Calculated properties

formula, case, method, remark, result
TiN(100) (clean surface), "reaction Ru(PhEt)(Et-chd) → Ru(PhEt)* + Et-chd* (Ru(PhEt)(Et-chd) = (1-ethyl-1,4-cyclohexadiene)(ethylbenzene)ruthenium) at a full inhibitor layer of ethanol (bound by EtOH → C2H5O* + ½ H2; 6.7 per nm²), less one molecule per cell,, 1.78 nm² slab cell, gas phase at 10 Pa", transition-state theory on optB88-vdW//r²SCAN+rVV10, "not checked against measurements; from a constrained structure, not a true saddle; its electronic state is in doubt; with estimated vibrations", log10 of the forward rate constant from the adsorbed state (s⁻¹) at 250 °C -38.8
aqueous-phase silicon–nitrogen bond scission by two HF in silicon nitride modeled as the Si(NHSiH3)2(OH)-NHSiH3 cluster, "reactants plus 3 explicit H2O, preformed etchant complex conc. 1 M, associative mechanism", PBE0-D3(BJ)/SMD//B3LYP-D4, this method missed its lab check; ωB97M-V's Si-N barriers are far below those from measured etch rates, maximum Gibbs energy rise from the reactants or any minimum to a later transition state at 25 °C 49.8 kJ/mol; log10 of the reaction rate per bond in 1/s from the Eyring equation at 25 °C with the preassociated etchant complex at 1 M 4.1
the gas-phase dissociative electron attachment e⁻ + SnCl2Br → SnClBr⁻ + Cl, -, ωB97M-V//ωB97X-D3(BJ), not checked against measurements, "Eth (thermochemical, 0 K) 0.24 eV"
(20-21)[1-210] symmetric tilt grain boundary in hcp Re, -, RPBE, not checked against measurements, work of separation (W_sep) 5.10 J/m2